Computed values

Calculations on a (110)-oriented LiSi2N3 surface (space group Cmc21, no. 36) (13.7 Å film) with DFT-LDA yield a CBM depth below vacuum of 2.22 eV.
With DFT-LDA, we obtain for a (100)-oriented LiGaO2 surface (space group Pna21, no. 33) (10.8 Å film) a CBM depth below vacuum of 4.12 eV.
With GGA-PBEsol, we obtain for a (100)-oriented SiO2 surface (space group P21, no. 4) (13.1 Å film) a CBM depth below vacuum of 4.75 eV. Measurements on SiO2 (amorphous) find an electron affinity of 0.9 eV (300 K, approximate).
With PBE+D3, we obtain for a (11-20) film of InGaAlAs3 (about 8 Å thick (on the ordered crystal's own axes)) a CBM depth below vacuum of 3.99 eV.